Task: estimate the DFT-r2SCAN result for type-IV clathrate Si (space group P6/mmm).
Answer: root-mean-square displacement of silicon along the c axis at 298 K 0.079 Å and u_rms,⊥c(Si, 298 K) 0.079 Å

Q: What does DFT-r2SCAN give for zircon-type ZrSiO4?
A: The root-mean-square displacement of zirconium along the c axis at 298 K is 0.050 Å, the u_rms,⊥c(Zr, 298 K) is 0.053 Å, the root-mean-square displacement of silicon along the c axis at 298 K is 0.047 Å, the u_rms,⊥c(Si, 298 K) is 0.057 Å, the root-mean-square displacement of oxygen along the c axis at 298 K is 0.064 Å and the u_rms,⊥c(O, 298 K) is 0.078 Å.

Task: estimate the DFT-r2SCAN result for Mg2ZnO3 (space group P-3m1).
Answer: root-mean-square displacement of magnesium along the c axis at 298 K 0.066 Å, u_rms,⊥c(Mg, 298 K) 0.065 Å, root-mean-square displacement of zinc along the c axis at 298 K 0.069 Å, u_rms,⊥c(Zn, 298 K) 0.072 Å, root-mean-square displacement of oxygen along the c axis at 298 K 0.067 Å and u_rms,⊥c(O, 298 K) 0.067 Å

Q: What does DFT-r2SCAN give for MgCrSe2 (space group P4/mmm)?
A: The root-mean-square displacement of magnesium along the c axis at 298 K is 0.105 Å, the u_rms,⊥c(Mg, 298 K) is 0.102 Å, the root-mean-square displacement of chromium along the c axis at 298 K is 0.093 Å, the u_rms,⊥c(Cr, 298 K) is 0.100 Å, the root-mean-square displacement of selenium along the c axis at 298 K is 0.091 Å and the u_rms,⊥c(Se, 298 K) is 0.094 Å.

Task: estimate the r2SCAN+U result for MnFeTi(PO4)3 (space group R3c).
Answer: root-mean-square displacement of manganese along the c axis at 298 K 0.069 Å, u_rms,⊥c(Mn, 298 K) 0.109 Å, root-mean-square displacement of iron along the c axis at 298 K 0.065 Å, u_rms,⊥c(Fe, 298 K) 0.073 Å, root-mean-square displacement of titanium along the c axis at 298 K 0.061 Å and u_rms,⊥c(Ti, 298 K) 0.068 Å

Q: What does DFT-r2SCAN give for KPO3NH3 (space group P21/c)?
A: The K a-axis RMS displacement at 298 K is 0.133 Å, the root mean square displacement (RMSD) of K along the crystallographic b axis at 298 K is 0.123 Å, the root-mean-square displacement of potassium along the c axis at 298 K is 0.137 Å, the P a-axis RMS displacement at 298 K is 0.099 Å, the root mean square displacement (RMSD) of P along the crystallographic b axis at 298 K is 0.115 Å and the root-mean-square displacement of phosphorus along the c axis at 298 K is 0.104 Å.

Q: What does DFT-r2SCAN give for YAgS2 (space group P3m1)?
A: The root-mean-square displacement of silver along the c axis at 298 K is 0.118 Å, the u_rms,⊥c(Ag, 298 K) is 0.201 Å, the root-mean-square displacement of yttrium along the c axis at 298 K is 0.122 Å, the u_rms,⊥c(Y, 298 K) is 0.093 Å, the root-mean-square displacement of sulfur along the c axis at 298 K is 0.104 Å and the u_rms,⊥c(S, 298 K) is 0.104 Å.

Q: What does r2SCAN+rVV10 give for Cd3Tl2Sb3 (space group C2/m)?
A: The Cd a-axis RMS displacement at 298 K is 0.173 Å, the root mean square displacement (RMSD) of Cd along the crystallographic b axis at 298 K is 0.154 Å, the root-mean-square displacement of cadmium along the c axis at 298 K is 0.156 Å, the Tl a-axis RMS displacement at 298 K is 0.200 Å, the root mean square displacement (RMSD) of Tl along the crystallographic b axis at 298 K is 0.186 Å and the root-mean-square displacement of thallium along the c axis at 298 K is 0.197 Å.

Q: What does DFT-r2SCAN give for Ca2Zn2As3 (space group C2/m)?
A: The As a-axis RMS displacement at 298 K is 0.091 Å, the root mean square displacement (RMSD) of As along the crystallographic b axis at 298 K is 0.092 Å and the root-mean-square displacement of arsenic along the c axis at 298 K is 0.087 Å.

Task: estimate the DFT-r2SCAN result for SrMgP3O2N5 (space group P2_1/c).
Answer: N a-axis RMS displacement at 298 K 0.073 Å, root mean square displacement (RMSD) of N along the crystallographic b axis at 298 K 0.078 Å and root-mean-square displacement of nitrogen along the c axis at 298 K 0.078 Å

Task: estimate the r2SCAN+rVV10 result for Ag3CuIn4Te8 (space group P-4).
Answer: root-mean-square displacement of silver along the c axis at 298 K 0.175 Å, u_rms,⊥c(Ag, 298 K) 0.180 Å, root-mean-square displacement of copper along the c axis at 298 K 0.151 Å, u_rms,⊥c(Cu, 298 K) 0.151 Å, root-mean-square displacement of indium along the c axis at 298 K 0.131 Å and u_rms,⊥c(In, 298 K) 0.136 Å

Task: estimate the r2SCAN+rVV10 result for Cs3In2Br9 (space group P63/mmc).
Answer: root-mean-square displacement of cesium along the c axis at 298 K 0.189 Å, u_rms,⊥c(Cs, 298 K) 0.176 Å, root-mean-square displacement of indium along the c axis at 298 K 0.141 Å, u_rms,⊥c(In, 298 K) 0.143 Å, root-mean-square displacement of bromine along the c axis at 298 K 0.172 Å and u_rms,⊥c(Br, 298 K) 0.162 Å

Task: estimate the r2SCAN+U result for KCr(SO4)2 (space group P-3).
Answer: root-mean-square displacement of potassium along the c axis at 298 K 0.168 Å, u_rms,⊥c(K, 298 K) 0.140 Å, root-mean-square displacement of chromium along the c axis at 298 K 0.095 Å, u_rms,⊥c(Cr, 298 K) 0.069 Å, root-mean-square displacement of sulfur along the c axis at 298 K 0.092 Å and u_rms,⊥c(S, 298 K) 0.075 Å

Task: estimate the r2SCAN+rVV10 result for ZrGeSe3S (space group Cmc2_1).
Answer: Se a-axis RMS displacement at 298 K 0.092 Å, root mean square displacement (RMSD) of Se along the crystallographic b axis at 298 K 0.105 Å, root-mean-square displacement of selenium along the c axis at 298 K 0.110 Å, S a-axis RMS displacement at 298 K 0.104 Å, root mean square displacement (RMSD) of S along the crystallographic b axis at 298 K 0.126 Å and root-mean-square displacement of sulfur along the c axis at 298 K 0.103 Å

Q: What does r2SCAN+U give for Zn2Fe3CrO8 (space group R-3m)?
A: The root-mean-square displacement of zinc along the c axis at 298 K is 0.071 Å, the u_rms,⊥c(Zn, 298 K) is 0.074 Å, the root-mean-square displacement of iron along the c axis at 298 K is 0.070 Å, the u_rms,⊥c(Fe, 298 K) is 0.066 Å, the root-mean-square displacement of chromium along the c axis at 298 K is 0.055 Å and the u_rms,⊥c(Cr, 298 K) is 0.061 Å.

Q: What does r2SCAN+rVV10 give for Sr2CaP2 (space group Cmc2_1)?
A: The P a-axis RMS displacement at 298 K is 0.099 Å, the root mean square displacement (RMSD) of P along the crystallographic b axis at 298 K is 0.106 Å and the root-mean-square displacement of phosphorus along the c axis at 298 K is 0.114 Å.